{"compound": "MgZn4Se5", "space_group": "P3m1, No. 156", "method": "Meep, on r2SCAN with the gap of HSE06", "efficiency of one zone of a flat lens at a wavelength of 633 nm [%]": 58}
{"compound": "SrPbHg6Ti8O24", "space_group": "R3, No. 146", "method": "Meep, on r2SCAN with the gap of HSE06", "efficiency of one zone of a flat lens at a wavelength of 633 nm [%]": 59}
{"compound": "MgGe2B12", "space_group": "Pnma", "method": "Meep, on r2SCAN+rVV10 with the gap of HSE06", "efficiency of one zone of a flat lens at a wavelength of 633 nm [%]": 79}